Simulation summary

GGA-PBEsol predicts that Cl1 Cs1 F1 (space group I4/mmm) (remark: without LO-TO splitting) has a top zone-centre optical mode of 407 1/cm.